DFT results

Calculations on C2H4 adsorbate on the (101) surface of α-cristobalite SiO2 bearing 2.4 Me3SiO– and 2.4 OH groups per nm² (undissociated, 0.61 molecules/nm²) with RPBE-D3//r2SCAN+rVV10 (remark: not checked against measurements; one of several forms of this termination) yield an adsorption energy (negative if bound) of -0.32 eV.

Calculations on tBuCOOH adsorbed on amorphous Si2N2O with 1.7 NH2, 3.4 OH and 3.4 NH per nm² (undissociated, 0.85 molecules/nm²) with rev-vdW-DF2//r2SCAN+rVV10 (remark: not checked against measurements; one small patch, and a learned potential made the glass; the surface is metastable, as it has a lower form) yield an adsorption energy (negative if bound) of -1.05 eV.

Calculations on CH4 adsorbed on Ir(111)-(2×2)-O with 0.25 ML O in fcc hollows (undissociated, 0.98 molecules/nm²) with rev-vdW-DF2 (remark: not checked against measurements) yield an adsorption energy (negative if bound) of -0.21 eV.

Calculations on SiH2Cl2 adsorbed on amorphous Al2O3 with 7.2 OH per nm² (coverage 0.90 per nm², intact) with HSE06-D3//r2SCAN+rVV10 (remark: not checked against measurements; one small patch, and a learned potential made the glass; the surface is metastable, as it has a lower form; a bond of the surface opens) yield an adsorption energy (negative if bound) of -1.24 eV.

With r2SCAN+rVV10, we obtain for MoO2Cl2 adsorbed on hydroxylated β-Ga2O3(010), with 5.8 terminal OH and 5.8 bridging OH per nm² (coverage 0.73 per nm², intact) (remark: not checked against measurements) an adsorption energy (negative if bound) of -1.60 eV.

With rev-vdW-DF2, we obtain for TiI3 adsorbed on C49 TiSi2(021) with Si termination (a < c < b setting) (remark: this method missed its lab check) an adsorption energy E_ads (negative = bound) of -3.08 eV and a formation energy relative to Ti(s), HI(g) and H2(g) of -5.47 eV.

Calculations on HI adsorbed on Sc/Si-terminated ScSi(010) (axes c < a < b) with RPBE//rev-vdW-DF2 (remark: the same calculation in rev-vdW-DF2 missed its lab check) yield an adsorption energy E_ads (negative = bound) of -0.23 eV.

Calculations on the β-Si3N4(10-10) surface bearing 4.5 NH2 and 4.5 NH per nm², with adsorbed HfCl4 (undissociated, 0.76 molecules/nm²) with rev-vdW-DF2//r2SCAN+rVV10 (remark: not checked against measurements) yield an adsorption energy (negative if bound) of -1.86 eV.

With RPBE-D3//r2SCAN+rVV10, we obtain for SiH2(NHtBu)2 adsorbed on Si0.5Ge0.5(100)-(2×1), with one H on each dimer atom (coverage 0.41 per nm², intact) (remark: not checked against measurements; one random arrangement of the alloy) an adsorption energy (negative if bound) of -0.51 eV.

Calculations on CH2 adsorbed on hydroxylated anatase TiO2(001), with 4.7 terminal OH per nm² (coverage 0.78 per nm², intact) with rev-vdW-DF2//r2SCAN+rVV10 (remark: not checked against measurements; the real surface's reconstruction is left out; at best metastable, as a reacted form is lower in r2SCAN+rVV10) yield an adsorption energy (negative if bound) of -2.60 eV.

Calculations on atomic fluorine on an amorphous HfO2 surface with 6.7 OH groups per nm² (surface concentration 0.84E14 cm-2) with r2SCAN+rVV10 (remark: not checked against measurements; one small patch, and a learned potential made the glass) yield an adsorption energy (negative if bound) of -2.95 eV and an E(adsorbate/surface) − E(surface) − ½E(F2) of -2.09 eV.

Calculations on SiF4 adsorbed on Mo(110) precovered with 14.3 Si per nm² (1.12 nm² cell) with r2SCAN+rVV10//rev-vdW-DF2 (remark: the same calculation in rev-vdW-DF2 missed its lab check on clean surfaces) yield an adsorption energy E_ads (negative = bound) of -0.26 eV and a shift in adsorption energy vs. the clean surface (positive if weaker) of 0.06 eV.